{"formula": "Cu3TaTe4", "sg": "P-43m, No. 215", "xc": "r²SCAN", "remark": "without LO-TO splitting", "maximum zone-center phonon frequency (no LO-TO splitting) [1/cm]": 225}
{"formula": "SrCuNiZn2", "sg": "Cmcm, No. 63", "xc": "PBEsol", "remark": "without LO-TO splitting", "maximum zone-center phonon frequency (no LO-TO splitting) [1/cm]": 221}
{"formula": "FeRh3Al2", "sg": "P4/mmm", "case": "+3% uniaxial strain along [100]", "xc": "PBEsol", "remark": "without LO-TO splitting", "maximum zone-center phonon frequency (no LO-TO splitting) [1/cm]": 371}
{"formula": "NiCu3", "sg": "Pm-3m, No. 221", "xc": "PBEsol", "remark": "without LO-TO splitting", "maximum zone-center phonon frequency (no LO-TO splitting) [1/cm]": 274}
{"formula": "AgAlSn", "sg": "F-43m, No. 216", "case": "at the lattice parameters of PtAlSn", "xc": "PBEsol", "remark": "without LO-TO splitting", "maximum zone-center phonon frequency (no LO-TO splitting) [1/cm]": 222}
{"formula": "Sc6Sn2SiTe3", "sg": "C2/m", "case": "at 1 GPa", "xc": "PBEsol", "remark": "without LO-TO splitting", "maximum zone-center phonon frequency (no LO-TO splitting) [1/cm]": 311}
{"formula": "TiNbMoZn", "sg": "P4mm, No. 99", "case": "-2% strain applied along the [001] axis", "xc": "PBEsol", "remark": "without LO-TO splitting", "maximum zone-center phonon frequency (no LO-TO splitting) [1/cm]": 284}
{"formula": "M'-type LuTaO4", "xc": "PBEsol", "remark": "without LO-TO splitting", "maximum zone-center phonon frequency (no LO-TO splitting) [1/cm]": 805}